Calculated properties

Task: estimate the DFT (LDA) result for Ag₂InGaTe₄ (space group I-4).
Answer: cell volume per atom 30.1 A^3/atom